low-density non-crystalline InGaZnO4 (mass density 4.75 g/cm³), Ga atom (bonded to 5 O; to 4 O without the defect; 2.10 Å from the defect) at an O vacancy (charge +2; the missing O was bonded to 1 In, 1 Ga and 1 Zn; nearest metals Ga at 2.1 Å, In at 2.5 Å, Zn at 2.5 Å, In at 3.3 Å and Ga at 3.4 Å); r²SCAN (remark: not checked against measurements; a learned potential made the glass; without the cell's charged background, about 0.2 eV higher per unit of positive charge; with the core hole its sign may differ); initial-state Ga 1s binding-energy shift (relative to its element's mean in the defect-free film): 0.23 eV; initial-state Ga 1s binding-energy shift (relative to the same atom without the defect): 0.47 eV